DFT results

At the HSE06 level, a nickel atom occupying a gold lattice site in BaAuCu [P-6m2] (substitution level 1/8) (remark: doubtful) shows a density of states N(E) averaged over approximately EF ± 0.4 eV of 0.317 states/eV per atom.